First-principles data

[r²SCAN] Ga2Au2Ni (P21/m): maximum ρλ over the transport axes = 19.1 ×10⁻¹⁶ Ω m²
[r²SCAN] Ni6Zn2CN (P4/mmm): elastic shear modulus = 68.7 GPa, elastic modulus = 186 GPa, negative ratio of transverse to axial strain = 0.36, ρ = 8.15 g/cm^3, bulk modulus B = 215 GPa, universal anisotropy = 1.4
[r²SCAN] trinickel boride (Ni3B) (P21/m): maximum ρλ over the transport axes = 11.8 ×10⁻¹⁶ Ω m²
[r2SCAN+rVV10] PuK2I4Cl2 (C2/m): heat of formation = -1.7 eV per atom
[r²SCAN] SnIn5La2 (Pbam): mean net atomic charge of La from Bader analysis = 1.25 e, mean net atomic charge of In from Bader analysis = -0.36 e, mean net atomic charge of Sn from Bader analysis = -0.69 e
[r²SCAN] Zr2Na5F13 (C2/m): elastic shear modulus = 23.5 GPa, elastic modulus = 61.2 GPa, negative ratio of transverse to axial strain = 0.30, ρ = 3.42 g/cm^3, bulk modulus B = 51.2 GPa, universal anisotropy = 0.79
[r2SCAN+rVV10] InYPbCl6 (P-31c): splitting of the top two valence bands = 0.00 eV
[r²SCAN] InGeIrO6 (P-31c): electron effective mass m_n* (density of states) = 6.1 m_0, electron effective density of states (Nc) at 300 K = 3.8e+20 cm^-3, gap to the next-higher conduction band in the same spin channel = 0.10 eV, valence-band hole effective mass = 1.1 m_0, hole density-of-states effective mass = 5.2 m_0, effective density of states at the valence band edge at 300 K = 3e+20 cm^-3
[r²SCAN] Rb3Ge2Br5Cl2 (I4/mmm): r2SCAN gap without SOC = 0.99 eV
[r2SCAN+rVV10] Pb5MnS6 (C2/m): total magnetic moment per atom = 0.0 μB/atom
[r²SCAN] TbRu4P12 (Im-3): Re ε_r at 633 nm wavelength = 21, dielectric loss factor ε″ at 633 nm wavelength = 12
[r²SCAN] Al3Pd5La2 (Ibam): volume-normalized absorption cross section of a small nanosphere in water (400–700 nm) = 22 μm²/μm³, volume-normalized absorption cross section of a small nanosphere in water (700–1350 nm) = 5.4 μm²/μm³